Fe3 Pd13 [Amm2] by r2SCAN => unit-cell edge length a 7.691 Å, b lattice parameter 7.660 Å, unit-cell edge length c 7.910 Å
Ga1 Mn1 Rh2 [Fm-3m], (110) surface plane, 8.4 Å slab by HSE06 => theoretical bandgap 0.00 eV
Ti2GaC [R3m], (11-20) surface, 7.6 Å film by r2SCAN => density of states within about 0.2 eV of the Fermi energy 0.767 states/eV per atom
Ag1 In1 Se2 [P3m1], (11-20) surface plane, 8.6 Å slab by PBEsol => theoretical bandgap 0.83 eV; vs observed: bulk Ag1 In1 Se2 (chalcopyrite, I-42d): band gap = 1.2 eV (298 K)
Hf3 Nb1 V8 [Cm], neutral vanadium vacancy (site 2 of 4), 36-atom supercell by r2SCAN => density of states within about 0.4 eV of the Fermi energy 1.441 states/eV per atom
MgMoN2 [P63/mmc], (11-20) surface, 5.8 Å film by HSE06 => theoretical bandgap 0.45 eV
Al1 Ni5 [P-62m], (10-10) surface plane, 7.4 Å slab by HSE06 (remark: doubtful: it includes the strain energy of another functional's geometry) => E_surf 1.74 J/m2
Gd1 Mn3 O12 V4 [Im-3], neutral antisite Gd on the Mn sublattice, 40-atom supercell by r2SCAN => density of states within about 0.4 eV of the Fermi energy 0.370 states/eV per atom, spin polarisation in the vicinity of the Fermi level 99.27 %, cell spin magnetic moment 57 μ_B, maximum atom-resolved spin moment 6.795 μ_B
C1 Ti4 [R-3m], (10-11) surface plane, 5.1 Å slab by r2SCAN+D3(BJ)-ATM => workfunction 3.75 eV
Gd2S3-type Sc2O3 [Pnma], (100) surface plane, 8.4 Å slab by PBEsol => theoretical bandgap 2.77 eV; vs observed: bulk Sc2O3 (Ia-3): band gap = 6.0 eV (approximate)
ThTlAuSeS2 [Cmcm] by PBEsol => D_calc 8.371 g/cm³, avg. NN distance r_NN 2.678 Å, unit-cell edge length a 4.121 Å, b lattice parameter 13.94 Å, unit-cell edge length c 10.73 Å, mean nearest-neighbour (NN) distance of selenium for a coordination number of 3 2.768 Å
MnIr2Al4 [R-3m] by PBEsol+SOC => density of states within about 0.2 eV of the Fermi energy 0.332 states/eV per atom, maximum atom-resolved spin moment 3.081 μ_B, highest atom-resolved orbital moment m_L in absolute value 0.051 μ_B
O12 Sr3 Ta4 [Im-3], Ca incorporated on the Sr sublattice, substituted fraction x = 1/6 by MACE-MPA-0 (machine-learned potential) => energy of substitution 0.37 eV
Cd2HgTe3 [Pmn21], (010) surface, 13.8 Å film by HSE06 => theoretical bandgap 1.76 eV
Cd1 Cs1 Li1 O2 [P-1], (010) surface plane, 11.2 Å slab by SCAN+rVV10 (remark: doubtful: it includes the strain energy of another functional's geometry) => E_surf 0.69 J/m2
MgCrFe2B4 [Pmmm] by r2SCAN => cell spin magnetic moment 11.48 μ_B, maximum atom-resolved spin moment 1.631 μ_B
Ag1 Sc4 Zn5 [P4/mmm], (110) surface plane, 9.3 Å slab by PBEsol => workfunction 3.87 eV
Ni2AgAl3 [P3m1] by GAM (remark: doubtful: it includes the strain energy of another functional's geometry) => formation energy per atom -0.14 eV per atom
Al1 Au2, (001)-oriented film, slab thickness of about 11 Å by HSE06 => density of states within about 0.2 eV of the Fermi energy 0.202 states/eV per atom
tetragonal SrHfO3, Ru incorporated on the Hf sublattice, substituted fraction x = 1/6 by HSE06 (remark: doubtful: it includes the strain energy of another functional's geometry) => energy of substitution 8.18 eV
Hf2 S5 Se1 Sn1 [Cm] by r2SCAN+rVV10 (remark: doubtful: it includes the strain energy of another functional's geometry) => formation energy per atom -1.39 eV per atom
Ti4MoAl3 [P4/mmm], Pb substituting for Al (site 2 of 3), 1 in 12 by PBEsol => density of states within about 0.4 eV of the Fermi energy 0.782 states/eV per atom
Pb1 S2 Sn1 [Pmmn], (010) surface plane, 5.8 Å slab by r2SCAN-L (remark: doubtful: it includes the strain energy of another functional's geometry) => E_surf 0.04 J/m2
Ag2 Ir1 Zn8 [Immm], (001) surface plane, 5.7 Å slab by r2SCAN => E_surf 1.00 J/m2
Cr1 F6 Ta1 [P4/mmm] by PBEsol => magnetic moment 0.29 Bohr magnetons per atom
Ga4 Mg1 V2 [I4/mmm], Zr incorporated on the vanadium sublattice, substituted fraction x = 1/8 by PET-OMat-S (machine-learned potential) => energy of substitution -0.27 eV
Fe2 Hf3 Si4 [C2/m], (010) surface plane, 7.8 Å slab by PBEsol => magnetic moment 0.24 Bohr magnetons per atom
La8Ir3PdAu4 [R-3m] by r2SCAN+SOC => density of states within about 0.4 eV of the Fermi energy 0.564 states/eV per atom
F5 Fe1 H2 K2 O1 [C2/c], Sr incorporated on the K sublattice, substituted fraction x = 1/8 by r2SCAN => energy of substitution -2.79 eV
GaS2 [P-1] by HSE06+D3 => theoretical bandgap 2.15 eV
TaTi3Si2Ge2 [Pmm2], neutral Ta-on-Ge antisite (site 1 of 2), 32-atom cell, from the pure elements by r2SCAN => defect formation enthalpy ΔH_f 0.89 eV
Ag1 Al1 Cd2 O4 [I-42m], (100) surface plane, 5.1 Å slab by LDA => electron affinity (EA) 5.79 eV